O dangling bond (backed by one Si) with added CH3 near the interface of SiO2 on Si0.75Ge0.25(001) strained to Si, 5.4 angstroms inside the SiO2 (amorphous) from interface 1 | HISS (remark: one site in one model; shallow levels aren't counted; a lower structure may be missing) | charge state stable throughout the band gap of Si0.75Ge0.25: 0.00 e